Simulation summary

DFT-r2SCAN run on Zr3Ti2Si3 in Pnma finished: bulk modulus K = 133 GPa
RPBE run on CaYSi2Te6 in R3, (0001) surface finished: H2O adsorption energy (RPBE) = -0.03 eV
DFT-r2SCAN run on MgRuB2 (201) in Pnma, #62 finished: surface energy per unit area = 1.92 J/m^2
DFT-r2SCAN run on NaInH4 in Cmcm, #63 finished: bulk modulus K = 13 GPa